Calculated properties

HSE06 gives CuGaTeS (#9) an enthalpy of formation of -0.54 eV per atom.

r²SCAN gives Ca5Sn2As6 (#55) a computed bandgap of 0.56 eV.

r²SCAN predicts that Cs10As2S8BrCl3(001) (#8) (remark: perhaps lowered by a distortion) has a surface energy σ of 0.14 J/m2.

r²SCAN gives Cu2CdSnTe2S2 (Fmm2) a bulk elastic modulus of 57 GPa.

r²SCAN predicts that a neutral Ta vacancy in Ag3TaSe4 (P-43m) (Ta-rich) has an energy of formation of 5.47 eV.

B3LYP predicts that Ca3MgZr4(AsO4)8 (#121) has a cell volume per atom of 12.4 A^3/atom.

the study of doping limits (r2SCAN, against HSE06's band edges) gives BiAl(BO3)2 (R-3) a p-type Fermi level limit above E_v of 0.92 eV and an n-type doping limit below the conduction band minimum of 1.94 eV.

the study of a molecule's splitting in DFT (r2SCAN, on a path from the gas that only a learned potential relaxed) predicts that theta-Fe4Al13(001) (remark: on the first side of (001)) has a ΔE‡_diss from CO2(g) (r²SCAN) of 0.00 eV.

r²SCAN predicts that CdInGaO4 (#63) has a magnetic moment per atom of 0.00 μ_B/atom.

an optimally tuned hybrid (PBE-based, with a spin-orbit correction) gives Cd3Ta2O8 (C2/c) an offset of the lowest direct gap above the band gap, calculated with the optimally tuned hybrid of 0.06 eV.

r²SCAN gives Ti2MnPdSb2 (#160) a ρ of 7.21 g/cm^3, a decomposition energy ΔE_d (compound minus competing phases) of 30 meV per atom, an E_coh of 4.16 eV per atom and a total DOS at the Fermi energy of 0.36 per eV per atom.

r2SCANh gives Y17Ir6AsO36 (#1) a cell volume per atom of 13.3 A^3/atom.

HSE06 gives Zn17CrW18N36 (C2/m) a computed bandgap of 0.94 eV.

r2SCAN+rVV10 predicts that KBiP2S6(10-1) (#4) has a surface energy σ of 0.27 J/m2.

r²SCAN predicts that Sr7Al16GeSi16O64 (#147) (no spin) has a cell volume per atom of 13.6 A^3/atom.

optB86b-vdW gives α-germanium(II) telluride an enthalpy of formation of -0.10 eV per atom. When it is measured, the formation enthalpy is -33.5 kJ/mol.

r²SCAN predicts that Mn2Ru4GaGe (#166) has a bulk elastic modulus of 231 GPa.

r²SCAN gives SrCu3Si2(101) (#12) a surface energy σ of 1.03 J/m2.

r²SCAN predicts that Sc3IrO6(0001) (#148) has a surface energy σ of 1.43 J/m2.

r2SCAN+rVV10 predicts that Cd3InSbTe3(13-41) (#160) has a surface energy σ of 0.53 J/m2.

r²SCAN predicts that CdGa4As4Se (R3m) has a minimum site-exchange energy of two unlike atoms of 0.37 eV.

the study of a defect (r2SCAN, against HSE06's band edges, with one trapped carrier's self-interaction removed) gives Y on Sc's site in Y3ScO6 (R-3) a formation energy of the defect with the Fermi level at mid-gap, under growth conditions that favour it of 0.05 eV and a formation energy of the defect on its preferred site (Fermi level at midgap, most favourable chemical potentials) of 0.05 eV.

HSE06 gives MgGeTeO6 (#163) a computed bandgap of 4.78 eV.

the study of a defect (r2SCAN+rVV10, against HSE06's band edges) predicts that the Ti(Ge) defect in Ag2MgGeSe4 (#82) has a formation energy of the defect with the Fermi level at mid-gap, under growth conditions that favour it of 0.67 eV.

DD-r2SCANH with spin-orbit coupling gives BaZn(CN2)2 (#61) a computed bandgap of 6.27 eV.

r2SCAN+rVV10 predicts that Cu2SiS3 (Imm2) has a cell volume per atom of 17.2 A^3/atom.

r²SCAN gives Li2CaHfF8 (#82) an elastic shear modulus of 33 GPa and an elastic modulus (E) of 87 GPa.

LDA gives ZrOs (#221) a bulk elastic modulus of 237 GPa.

r2SCAN+rVV10 gives the V(S)⁰ defect in ordered CdTe0.25S0.75 (#121) (S-rich) an energy of formation of 2.87 eV.

GGA-PBEsol gives iridium(IV) oxide (IrO2) (#136) a magnetic moment per atom of 0.00 μ_B/atom.

r2SCAN+U gives VSbO5 (#62) a cell volume per atom of 16.0 A^3/atom.

G0W0 from r2SCAN predicts that Ag3Hg2In3Te8 (#81) has a computed direct–fundamental quasiparticle gap difference (G₀W₀, electron–hole interaction neglected) of 0.00 eV.